Computed values

Crystal  Symmetry  System  Theory  Remark  Result
iron nickel indium nitride Fe3Ni3In2N2  R-3m  (01-12) facet  RPBE  -  RPBE ΔE_ads(*O) 0.49 eV; ΔE_ads(CO) at the RPBE level -1.51 eV; ΔE(*O) − ΔE(*CO) (GGA-RPBE) 2.00 eV
strontium germanide Sr5Ge3  I4/mcm  (112) facet  RPBE  -  RPBE ΔE_ads(*O) -1.98 eV
intermetallic MnPd4In(211) slab  P2/m  -  RPBE  -  RPBE ΔE_ads(*O) 0.74 eV
FeCoSi2  P21  (100) surface  RPBE  -  RPBE ΔE_ads(*O) -0.16 eV; ΔE_ads(CO) at the RPBE level -1.80 eV; ΔE(*O) − ΔE(*CO) (GGA-RPBE) 1.64 eV
TaAgAl  P2/m  (001) surface  RPBE  -  RPBE ΔE_ads(*O) 2.20 eV
Ni8Al2Si  P4/mmm  (113) surface  RPBE  -  RPBE ΔE_ads(*O) -0.11 eV
Nb7Co6Au6Hg2Sn7(001) slab  Amm2  -  RPBE  -  RPBE ΔE_ads(*O) 2.22 eV; ΔE_ads(OOH) at the RPBE level 4.15 eV; ΔE(*O) − ΔE(*OOH) (GGA-RPBE) -1.94 eV
Ba2NiPd2PtTl2In2(11-2) slab  Pm  -  RPBE  -  RPBE ΔE_ads(*O) -0.20 eV; ΔE_ads(CO) at the RPBE level -1.41 eV; ΔE(*O) − ΔE(*CO) (GGA-RPBE) 1.21 eV
GeIr2O6(010) slab  Cmmm  -  RPBE  -  RPBE ΔE_ads(*O) 3.43 eV
WRu2Os  Cmcm  (001) surface  RPBE  -  RPBE ΔE_ads(*O) -0.84 eV; RPBE ΔE_ads(*N) -1.22 eV; DFT-RPBE ΔΔE_ads(N − O) -0.38 eV
intermetallic Au2Al3Pb(0001) slab  P-3m1  -  RPBE  -  RPBE ΔE_ads(*O) 0.96 eV
cobalt germanide Co8Ge  I4/mmm  (301) facet  RPBE  -  RPBE ΔE_ads(*O) 0.03 eV
intermetallic MgCrPt4(100) slab  P4/mmm  -  RPBE  -  RPBE ΔE_ads(*O) 0.10 eV; ΔE_ads(CO) at the RPBE level -1.97 eV; ΔE(*O) − ΔE(*CO) (GGA-RPBE) 2.07 eV
NaNi17CuIn36Sn5(010) slab  P1  -  RPBE  relaxed again to a volume 10% larger than its try's  RPBE ΔE_ads(*O) 0.36 eV; ΔE_ads(CO) at the RPBE level -1.34 eV; ΔE(*O) − ΔE(*CO) (GGA-RPBE) 1.70 eV
lanthanum bismuth nickel oxide La3Bi2Ni2O4  I4/mmm  (102) facet  RPBE  relaxed again to a c axis 6% longer than its try's  RPBE ΔE_ads(*O) 0.43 eV; ΔE_ads(CO) at the RPBE level -0.78 eV; ΔE(*O) − ΔE(*CO) (GGA-RPBE) 1.20 eV
intermetallic Pt8Al(301) slab  I4/mmm  -  RPBE  -  RPBE ΔE_ads(*O) 0.82 eV
hafnium tin nitride Hf4Sn2N3  P-3m1  (0001) facet, slab: large  RPBE  -  RPBE ΔE_ads(*O) 1.53 eV
nickel aluminum phosphide Ni29Al5P5  P4mm  (001) facet  RPBE  -  RPBE ΔE_ads(*O) 0.19 eV; RPBE ΔE_ads(*N) -0.58 eV; DFT-RPBE ΔΔE_ads(N − O) -0.77 eV
intermetallic YPd4AgHg(010) slab  Cmmm  -  RPBE  -  RPBE ΔE_ads(*O) 2.77 eV
intermetallic Nb3Ag(001) slab  C2/m  -  RPBE  -  RPBE ΔE_ads(*O) 1.96 eV
manganese silicide Mn8Si  Fmm2  (001) facet  RPBE  relaxed again to a volume 10% smaller than its try's  RPBE ΔE_ads(*O) -1.41 eV; RPBE ΔE_ads(*C) 0.47 eV; DFT-RPBE ΔΔE_ads(C − O) 1.88 eV
intermetallic Pd2Cu10AgAu11(001) slab  P-4m2  -  RPBE  -  RPBE ΔE_ads(*O) 2.31 eV; ΔE_ads(OOH) at the RPBE level 4.23 eV; ΔE(*O) − ΔE(*OOH) (GGA-RPBE) -1.92 eV
intermetallic NiZn2(001) slab  Cmm2  -  RPBE  relaxed again to a volume 8% larger than its try's  RPBE ΔE_ads(*O) 0.43 eV; ΔE_ads(CO) at the RPBE level -1.34 eV; ΔE(*O) − ΔE(*CO) (GGA-RPBE) 1.77 eV
CrB-type MnB(101) slab  -  slab: large  RPBE  -  RPBE ΔE_ads(*O) -0.81 eV